First-principles data

formula, space group, system, theory, result
Sc12FeAl3, "P4/mmm, No. 123", "zirconium replacing scandium (site 2 of 5), 1 in every 24 substituted", LDA, DOS near EF (about ±0.4 eV) 1.295 states/eV per atom; spin polarization near the Fermi level -3.59 %; total spin magnetic moment of the cell 2.669 μ_B; maximum local spin moment 2.072 μ_B
Pd3Au3Cu2, "Immm, No. 71", "(100)-oriented surface, slab thickness = 3.9 Å", HSE, electron work function 4.93 eV